Simulation summary

1. Ba3In2Si2 (Immm): r2SCAN absorptive part of the interband relative permittivity at 3 eV 12, absorptive part of the interband relative permittivity at 5 eV 5.5
2. La2YScS4 (P2/m, No. 10): r2SCAN absorptive part of the interband relative permittivity at 3 eV 1.8, absorptive part of the interband relative permittivity at 5 eV 5.3
3. ScPt2In (P4/mmm, No. 123): r2SCAN absorptive part of the interband relative permittivity at 0.5 eV 26, absorptive part of the interband relative permittivity at 0.75 eV 25, absorptive part of the interband relative permittivity at 1 eV 13, absorptive part of the interband relative permittivity at 1.25 eV 11, absorptive part of the interband relative permittivity at 1.5 eV 26, absorptive part of the interband relative permittivity at 2 eV 25
4. Pt9Ag3B5 (P-62m, No. 189): r2SCAN absorptive part of the interband relative permittivity at 0.5 eV 74, absorptive part of the interband relative permittivity at 0.75 eV 39, absorptive part of the interband relative permittivity at 1 eV 34, absorptive part of the interband relative permittivity at 1.25 eV 44, absorptive part of the interband relative permittivity at 1.5 eV 28, absorptive part of the interband relative permittivity at 2 eV 22